Simulation summary

| formula | system | method | remark | isotropic HFCC for ¹³C [MHz] | ¹³C anisotropic hyperfine parameter b (A∥ = a + 2b) [MHz] |
|---|---|---|---|---|---|
| 4H-carborundum | complex formed by a substitutional fluorine impurity at the carbon site and a substitutional nitrogen impurity at the carbon site (FC–NC), 4H polytype, charge -1, spin 1/2, on the hexagonal site of C and the quasi-cubic site of C, about C1 symmetry, nucleus: C with 4 Si at 1.88 to 1.93 Å, 1.93 Å from the atom with the most spin | r2SCAN on HSE06 geometries | in a test radical the isotropic part was over 25% off the all-electron value | 29.5 | 2.84 |